First-principles data

Formula & Case & Method & Remark & Quadrupole coupling C_Q of ¹⁷O [MHz] & Field-gradient asymmetry η \\
\hline
amorphous InGaZnO4 & O atom (bonded to 2 In and 1 Zn; to 2 In and 2 Zn without the defect; 1.79 Å from the defect) at an O vacancy (charge 0; the missing O was bonded to 3 In and 1 Ga; nearest metals In at 1.9 Å, In at 2.0 Å, In at 2.5 Å, Ga at 2.5 Å and Ga at 2.9 Å) & DFT-r2SCAN & such values missed their lab check; a learned potential made the glass & 4.29 & 0.59 \\